DFT results

Compound	System	Method	Remark	Reaction energy ΔE for V_O (charge 0) + ½F2 → filled site (charge +1) with EF at the conduction band minimum (negative if favourable) [eV]	Reaction energy ΔE for V_O (charge +2) + ½F2 → filled site (charge +1) with EF at the conduction band minimum (negative if favourable) [eV]
F_O defect in melt-quenched amorphous InGaZnO4 (quench rate: 270 K/ps)	O site, original bond lengths 1.82 Å (Ga), 2.13 Å (In), 2.18 Å (In)	HSE06	a learned potential made the glass; not checked against measurements; one site in one model	-4.36	-4.67